Te vacancy in BaCa5Te6 (space group C2/m) (site 8j at 0.24 0.33 0.74, in the growth that favours it most) was studied in r2SCAN+rVV10 with HSE06 band edges (remark: further charges may be stable), where its formation energy E$_{f}$ of the defect with charge +2 for a Fermi level at the top of the valence band equals -2.42 eV, its formation energy E$_{f}$ of the defect with charge +1 for a Fermi level at the top of the valence band equals -1.23 eV and its formation energy E$_{f}$ of the defect with charge 0 for a Fermi level at the top of the valence band equals 0.80 eV.

A Cr-on-In substitution (Cr$_{In}$) in In$_{4}$Bi$_{2}$S$_{9}$ (space group P-3c1) (4d position, fractional coordinates 1/3, 2/3, 0.02) was studied in r2SCAN with HSE06 band edges (remark: further charges may be stable), where its number of unpaired electrons per defect of charge 0 equals 3 and its number of unpaired electrons per defect of charge -1 equals 4.